DFT results

Si2N2O (Cmc21), Al on Si's site next to P on Si's site, charge -1, spin 1/2, about C1 symmetry, nucleus: Si with 1 O at 1.62 Å and 3 N at 1.71 to 1.73 Å, 2.98 Å from the atom with the most spin by DD-PBE0 on HSE06 geometries (remark: this charge is never the stable one; the isotropic part lacks core polarization) → isotropic ²⁹Si hyperfine parameter A_iso -16.2 MHz, b(²⁹Si) (A∥ = a + 2b) -1.25 MHz